{"compound": "cubic SiC (3C, F-43m) with 3.12% of the carbon atoms replaced by titanium (1.5×10²¹ cm⁻³)", "system": "without spin-orbit coupling, r2SCAN cell size and shape kept as before doping, periodically spaced neutral dopants, local point group 3m", "method": "LAK on r2SCAN geometries", "remark": "not checked against measurements", "mean E − E_VBM of the Ti d level in the CB [eV]": 3.56, "lower edge of the Ti d level in the conduction band relative to the VBM [eV]": 2.84, "upper limit of the conduction-band Ti d level above the valence band maximum (VBM) [eV]": 5.19, "electron filling of the titanium d level resonant with the conduction band [%]": 0.0, "Ti character of the Ti d level in the conduction band [%]": 42}